Calculated properties

With r²SCAN ΔSCF on r²SCAN+rVV10 geometries, we obtain for a Si atom (in SiH3; bonded to 3 H, and to O of the surface) of reacted trisilylamine (split into H6NSi2 (on Si) and SiH3 (on O)) on dried a-SiO2 slab with a free OH coverage of 1.4 nm⁻² and strained Si exposed at the surface (at a coverage of 0.69/nm²) (remark: not checked against measurements; one small patch, and a learned potential made the glass; the surface is metastable, as it has a lower form; other products may be lower) a core-level Si 2p3/2 binding-energy shift (relative to Si bonded to 3 H and N in gaseous SiH3(NSi2H6)) of 0.09 eV, an initial-state part of the Si 2p3/2 shift (relative to Si bonded to 3 H and N in gaseous SiH3(NSi2H6)) of 0.81 eV and a final-state (screening) part of the Si 2p3/2 shift (relative to Si bonded to 3 H and N in gaseous SiH3(NSi2H6)) of -0.72 eV.